Computed values

a mean-field microkinetic model on r2SCAN+rVV10//rev-vdW-DF2 (worse than guessing on published processes) run on ruthenium thermal ALD on the Ru(0001) surface by alternating Ru(DMBD)(CO)3 and H2O pulses, doses: 10 Pa for 2 s then 100 Pa for 10 s, with 5 s purges, dmbd: 2,3-dimethylbutadiene (remark: this model missed its lab check; the model has no sink for the precursor's carbon, so any that stays limits growth; no sign that the precursor is stable) finished: ALD window upper limit (scan range 50–400 °C) = 400 °C
a mean-field microkinetic model on r2SCAN+rVV10//rev-vdW-DF2 (worse than guessing on published processes) run on Ir growth on Ir(111) by thermal ALD with alternating pulses of Ir(C2H4)2(acac) and H2, doses: 10 Pa for 2 s then 100 Pa for 10 s, with 5 s purges, acac: acetylacetonate (remark: this model missed its lab check; the model has no sink for the precursor's carbon, so any that stays limits growth; no sign that the precursor is stable) finished: ALD window upper limit (scan range 50–400 °C) = 400 °C